Computed values

Within DFT (PBEsol), AgHg2InSe2S2 (Cm) is found to have an energy of formation of -0.29 eV per atom.
Within DFT (PBEsol), cubic Yb<sub>2</sub>FeH<sub>6</sub> (#225) is found to have a static permittivity of 10.8.
Within HISS, monoclinic Ti<sub>2</sub>CoAl<sub>5</sub> (#12) is found to have a volume of 14.8 Å³ per atom.
cubic RbYbBr<sub>3</sub> (#221) was studied in DFT (PBEsol) (remark: doubtful), where its hole mass (harmonic mean over directions) equals 1.263 m_e.
Within MVS, tetragonal Ba<sub>2</sub>CoOsO<sub>6</sub> (#123) (33% unlike-species pairs, P4/mmm ordering) is found to have a net moment of 0.32 μB per atom.
Within PET-OMat-S (machine-learned potential), calcite-type indium(III) borate (#167) (under uniaxial strain of +1% in the [1-100] direction) is found to have an energy relative to the unstrained cell of 0.731 meV/atom and a uniaxial stress, positive in tension of 2.141 GPa.
Within WC, SrSnZr2O6 (R3) is found to have a calculated band gap of 2.97 eV.
CuGaOSe (P3m1) was studied in MACE-MPA-0 (machine-learned potential), where its volume equals 17.4 Å³ per atom.
orthorhombic Sc<sub>4</sub>P<sub>2</sub>SbAsO<sub>16</sub> (#71) (under uniaxial strain of -2.4% in the [010] direction) was studied in SevenNet-l3i5 (machine-learned potential), where its energy relative to the unstrained cell equals 7.050 meV/atom and its uniaxial stress, positive in tension equals -9.188 GPa.
trigonal NbMoSiC<sub>3</sub> (#156) (36% unlike-species pairs, P3m1 ordering) was studied in DFT (PBEsol), where its volume equals 12.3 Å³ per atom.
orthorhombic ordered SnS<sub>0.75</sub>Te<sub>0.25</sub> (#65) was studied in PET-MAD-S 1.6 (machine-learned potential), where its energy of formation equals -0.35 eV per atom.
Within evGW0@r2SCAN, orthorhombic carbon dioxide (#60) (at a pressure of 6 GPa) is found to have a calculated smallest direct gap of 10.95 eV.
monoclinic Fe<sub>3</sub>Au<sub>8</sub> (#12) (FM spin arrangement) was studied in r2SCAN+rVV10 (remark: doubtful: the average over energy may be far from the value at the Fermi level itself, and can even change the other way), where its density of states within about 0.4 eV of the Fermi level equals 0.516 states/eV per atom.
Within DFT (r2SCAN), tetragonal Ge<sub>3</sub>ZrO<sub>8</sub> (#111) is found to have a lowest optical phonon at the zone centre (negative if imaginary) of -197.4 cm⁻¹, a mean electronic relative permittivity of 4.565 and a long-wavelength refractive index (mean over directions) of 2.137.
Within DFT (r2SCAN), hexagonal Co<sub>3</sub>Si (#194) (+3% [1-100] uniaxial strain, lateral dimensions fixed) is found to have a density of states within about 0.2 eV of the Fermi level of 0.964 states/eV per atom, an energy relative to the unstrained cell of 12.76 meV/atom and a uniaxial stress, positive in tension of 12.83 GPa.
rhombohedral CdCr<sub>2</sub>SnO<sub>6</sub> (#146) was studied in DFT (r2SCAN), where its shear modulus (Hill average) equals 88.35 GPa, its Young's modulus (Hill average) equals 229.7 GPa, its elastic constant C11 equals 341.8 GPa, its elastic constant C12 equals 163.5 GPa, its elastic constant C13 equals 126.9 GPa and its elastic constant C33 equals 243.4 GPa.